Computed values

Formula	Case	Method	Remark	Result
pristine Mo(110)	C atom (in C11H10Co2O5; bonded to O and Co, and to 3 Mo of the surface; one of 4 alike) of the adsorbed product of the step CCTBA → CO* + C11H10Co2O5* (CCTBA dissociates at its Co-C bond), coverage 0.89 per nm²	RPBE ΔSCF on r2SCAN+rVV10 geometries	not checked against measurements; the product may have lower forms	core-level C 1s binding-energy shift (relative to C bonded to O and Co in gaseous CCTBA, a mean over 6 such atoms, after adding the adsorbate-free surface's work function) -3.76 eV
pristine Ti(0001)	C atom (in C4MoO4; bonded to O and Mo, and to 3 Ti of the surface; one of 3 alike) of reacted Mo(CO)6 (split into C4MoO4 (on Ti), C (on Ti), O (on Ti) and CO (on Ti)), coverage 0.84 per nm²	PBEsol ΔSCF on r2SCAN+rVV10 geometries	not checked against measurements; other products may be lower	C 1s core-level shift (work function of the adsorbate-free surface added) with respect to C bound to O and Mo in gaseous molybdenum hexacarbonyl -4.63 eV
hydroxylated rutile SnO2(110), with 4.7 terminal OH and 4.7 bridging OH per nm²	C atom (in C2F3O2; bonded to 2 O and C) of the adsorbed product of the step OH* + CF3COOH → O2CCF3* + H2O, coverage 0.78 per nm²	r2SCAN ΔSCF on r2SCAN+rVV10 geometries	not checked against measurements; the product may have lower forms; less sure, as electrons probably drifted into a level that the hole pulls down	C 1s XPS chemical shift referenced to the C atom bonded to C and 2 O in the free CF3COOH molecule -2.11 eV; C 1s BE shift due to final-state effects (ref. C bound to 2 O and C in CF3COOH vapour) -1.73 eV
pristine wurtzite ZnO(10-10)	C atom (in C6H18N3Zr; bonded to 3 H and N; one of 6 alike) of the adsorbed product of the step Zr(NMe2)4 → Zr(NMe2)3* + NMe2*, coverage 0.75 per nm²	r2SCAN ΔSCF on r2SCAN+rVV10 geometries	not checked against measurements; the product may have lower forms	carbon 1s core-level binding-energy shift relative to gas-phase TDMAZ C bonded to 3 H and N, averaged over 8 atoms 0.35 eV; initial-state part of the C 1s shift (relative to C bonded to 3 H and N in gaseous Zr(NMe2)4, a mean over 8 such atoms) 1.26 eV; screening part of the C 1s XPS binding-energy shift relative to C bonded to 3 H and one N in gas-phase TDMAZ, averaged over 8 such atoms -0.91 eV
pristine Ru(0001)	C atom (bonded to 2 H, N and C; one of 6 alike) of intact adsorbed Ta(NtBu)(NEt2)3, coverage 0.63 per nm²	RPBE ΔSCF on r2SCAN+rVV10 geometries	not checked against measurements	core-level C 1s binding-energy shift (relative to C bonded to 2 H, N and C in gaseous Ta(NtBu)(NEt2)3, a mean over 6 such atoms, after adding the adsorbate-free surface's work function) -0.38 eV
hydroxylated m-ZrO2(-111) at a bridging OH coverage of 4.5 nm⁻²	C atom (bonded to H, O and C, and to O of the surface) of intact adsorbed butanal, coverage 0.75 per nm²	HSE06 ΔSCF on r2SCAN+rVV10 geometries	not checked against measurements; a bond of the surface opens	core-level C 1s binding-energy shift (relative to C bonded to H, O and C in gaseous butanal) -1.34 eV
pristine Rh(111)	C atom (bonded to 2 H, N and C) of intact adsorbed HNEtMe, coverage 1.01 per nm²	r2SCAN ΔSCF on r2SCAN+rVV10 geometries	not checked against measurements	core-level C 1s binding-energy shift (relative to C bonded to 2 H, N and C in gaseous HNEtMe, after adding the adsorbate-free surface's work function) -0.46 eV; initial-state part of the C 1s shift (relative to C bonded to 2 H, N and C in gaseous HNEtMe, after adding the adsorbate-free surface's work function) 1.89 eV; final-state (screening) part of the C 1s shift (relative to C bonded to 2 H, N and C in gaseous HNEtMe, after adding the adsorbate-free surface's work function) -2.35 eV
silicon (100) surface in the 2×1 reconstruction with one bromine atom bonded to each dimer atom	C atom (in C2H6Ga; bonded to 3 H and Ga; one of 2 alike) of reacted GaMe3 (split into C2H6BrGa (with Br from the slab, with no bond to the surface) and CH3 (on Si)), coverage 0.85 per nm²	PBEsol ΔSCF on r2SCAN+rVV10 geometries	not checked against measurements; other products may be lower	C 1s core-electron binding energy shift (ΔCEBE) from C attached to 3 H and one Ga in gaseous Me3Ga -0.57 eV
a-Ta2O5 (4.7 OH/nm²)	C atom (in C3H7AlO; bonded to 3 H and C; 1.6 Å above the adsorbate-free surface's top heavy atom) of the adsorbed product of the step O-H* + O-AlMe(OiPr)* → (O)2Al(OiPr)* + CH4 (earlier: AlMe2(OiPr) monomer binds at O-H and loses Me as CH4), coverage 0.79 per nm²	PBEsol ΔSCF on r2SCAN+rVV10 geometries	not checked against measurements; one small patch, and a learned potential made the glass; the surface is metastable, as it has a lower form; the product may have lower forms	C 1s binding energy minus that of C bonded to 3 H and one C in gaseous AlMe2(OiPr) -0.62 eV
a-InGaZnO4 (6.9 OH/nm²)	C atom (in C2H5Al; bonded to 2 H, C and Al) of the adsorbed product of the step O-H* + O-AlEt2* → (O)2AlEt* + C2H6 (earlier: AlEt3 monomer binds at O-H and loses Et as C2H6), coverage 0.86 per nm²	HSE06 ΔSCF on r2SCAN+rVV10 geometries	not checked against measurements; one small patch, and a learned potential made the glass; the surface is metastable, as it has a lower form; the product may have lower forms	C 1s CLS (ref. C bonded to 2 H, C and Al in AlEt3 gas) -1.60 eV
pristine W(110)	C atom (in CH3; bonded to 3 H, and to 3 W of the surface) of reacted AlMe2(OiPr) (split into C4H10AlO (on W) and CH3 (on W)), coverage 0.88 per nm²	PBEsol ΔSCF on r2SCAN+rVV10 geometries	not checked against measurements; other products may be lower	C 1s CLS (reference: C bonded to 3 H and Al in gas-phase Al(CH3)2(OiPr), work function φ of the adsorbate-free surface added) -0.25 eV
clean anatase TiO2(101) surface	C atom (bonded to H, O and 2 C) of intact adsorbed iPrOH, coverage 0.86 per nm²	r2SCAN ΔSCF on r2SCAN+rVV10 geometries	not checked against measurements	core-level C 1s binding-energy shift relative to C bonded to H, O and 2 C in gaseous iPrOH -0.15 eV; initial-state part of the C 1s shift (relative to C bonded to H, O and 2 C in gaseous iPrOH) 1.13 eV; final-state (screening) part of the C 1s shift (relative to C bonded to H, O and 2 C in gaseous iPrOH) -1.28 eV